Computed values

HSEsol predicts that a two-dimensional crystal of Mo1 S2 Ta1 Te2 has a density of electronic states g(E) within roughly 0.4 eV on either side of the Fermi level of 0.403 states/eV per atom. BEEF-vdW gives a lead atom occupying an aluminum lattice site (PbAl) (site 1 of 2) in Al3 Ga1 In2 Sb6 [P1, No. 1] (1 in 9) (remark: doubtful: it includes the strain energy of another functional's geometry) a ΔE_sub of 0.9 eV. HLE17 gives Sb substituting for Ge in InGeO3 [P-31m] (1 in 6) a calculated widest DOS gap near the Fermi level E_F of 1.257 eV and a calculated energy gap between occupied and unoccupied states of 0.000 eV. HSEsol gives a (100) slab of Ga1 N4 P1 Zn2 [I-4, No. 82] (11.1 Å film) (remark: doubtful: it includes the strain energy of another functional's geometry) a surface energy per unit area of 3.1 J/m^2. r2SCAN meta-GGA predicts that a neutral vanadium vacancy defect (Va_V) (site 2 of 4) in Ta3 Ti1 V8 [P3m1, No. 156] (36-atom cell, from the pure elements) has a formation enthalpy of 2.3 eV. EAM (force field) gives Al9 Ti1 W2 [Fmmm, No. 69] a V/N of 17 Å3/atom. MACE-MPA-0 (machine-learned potential) predicts that NbMo6 [R-3m] has a lowest ω_opt(Γ) (< 0 if imaginary) of 162.6 cm⁻¹. HISS predicts that a (110) slab of Cd2 Mn3 O8 [C2/m, No. 12] (5.0 Å film) (remark: not the ground state) has an E_vac − E_CBM of 4.2 eV. HSE06 hybrid DFT gives a neutral oxygen vacancy defect (VO) (site 1 of 4) in Mn3 O8 Te1 [P2, No. 3] (24-atom cell, from the pure elements) (remark: doubtful: it includes the strain energy of another functional's geometry) a formation enthalpy of 1.4 eV. mBEEF gives a sulfur atom occupying a carbon lattice site (S_C) in C2 Ge1 V4 Zn1 [P-6m2, No. 187] (1 in 8) a density of electronic states g(E) within roughly 0.4 eV on either side of the Fermi level of 0.644 states/eV per atom. HSE06 hybrid DFT predicts that a (001) slab of Cu1 O4 Sr1 [P-1, No. 2] (12.2 Å film) (remark: doubtful) has an E_vac − E_F of 5.3 eV. r2SCAN meta-GGA gives the (11-20) surface of CoPtGe4 [R-3m] (4.1 Å film) a calculated band gap E_g of 0.0 eV. r2SCAN meta-GGA predicts that a (010) slab of C2 Fe2 La1 [Fddd, No. 70] (4.3 Å film) has a density of electronic states g(E) within roughly 0.2 eV on either side of the Fermi level of 0.731 states/eV per atom. r2SCAN meta-GGA predicts that the (010) surface of ScIn2GaN4 [Cm] (6.4 Å film) has an E_vac − E_CBM of 4.2 eV. PBEsol+DMFT predicts that a (101) slab of C1 Co4 Fe2 Ge2 [I4/mmm, No. 139] (8.3 Å film) has a largest local d moment surviving at long times in the paramagnet of 1.841 μ_B, a highest instantaneous on-site magnetic moment of the d electrons of 2.325 μ_B and a quasiparticle mass enhancement of 2.724. DFT (PBEsol) gives a (110) slab of Pb1 Se2 Sr1 [P4/mmm, No. 123] (9.2 Å film) an ionization potential (IP) of 4.3 eV. r2SCAN+D3(BJ)-ATM predicts that ordered CdS0.2Se0.8 [I-4, No. 82] has a hole effective mass m_h* harmonically averaged over directions of 0.255 mₑ. HSE06 hybrid DFT predicts that a (101) slab of Cd1 Co1 O1 S1 [P4/nmm, No. 129] (10.2 Å film) has a largest local magnetic moment (spin contribution) of 2.591 μ_B. HSE06 hybrid DFT predicts that a neutral Al vacancy (11-fold site) in Cu9Al4 [P-43m] (52-atom cell, Al-rich) (remark: doubtful: it includes the strain energy of another functional's geometry) has a formation enthalpy of 2.3 eV. r2SCAN meta-GGA predicts that a (10-11) slab of P2 Sb1 Sn4 [R-3m, No. 166] (10.5 Å film) has a surface energy per unit area of 0.4 J/m^2. HSE06 hybrid DFT predicts that a (010) slab of Mo3 Nb2 Ti1 [Amm2, No. 38] (11.4 Å film) (remark: doubtful: it includes the strain energy of another functional's geometry) has a surface energy per unit area of 2.7 J/m^2. DFT (PBEsol) predicts that a (11-20) slab of Rh1 Ru5 [P-6m2, No. 187] (5.4 Å film) has an E_vac − E_F of 4.6 eV. r2SCAN+SOC predicts that Li substituting for Ag (site 1 of 3) in Ag2Cu [P-3m1] (1 in 24) has a density of electronic states g(E) within roughly 0.4 eV on either side of the Fermi level of 0.272 states/eV per atom. r2SCAN+rVV10 gives a (10-10) slab of Co1 Ni3 Pt2 [P-3m1, No. 164] (6.8 Å film) an E_vac − E_F of 5.0 eV.